With r2SCAN+rVV10, we obtain for the etch step (*Ge)GeF3 + HF(g) + H2O(g) → *GeH + GeF4(g) + H2O(g) (HF breaking the last Ge-Ge back bond, with H2O as the proton's relay; once the site has reacted with 2 HF) on H-terminated Ge(100)-(2×1) (one H per dimer atom) (lateral cell size: 1.28 nm²) (remark: may include the relief of strain in an etched pit) a new Ge-H bond length in the product of 1.54 Å.

Calculations on the etch step (*Ge)2(*SiF)GeF + H(g) → (*Ge)(*SiF)GeHF + *Ge• (H• breaking the Ge-Ge back bond) on Si₀.₅Ge₀.₅(100)-(2×1) with one F per dimer atom (in-plane supercell area: 1.22 nm2) with r2SCAN+rVV10 (remark: its electronic state is in doubt; one random arrangement of the alloy) yield a new Ge–H bond length in the product of 1.54 Å.